DFT results

1. EuNiF4 (europium nickel fluoride) in Cmc21: PBE+U cell parameter a 4.036 angstrom, unit-cell edge length b 14.67 angstrom, length of lattice vector c 5.694 angstrom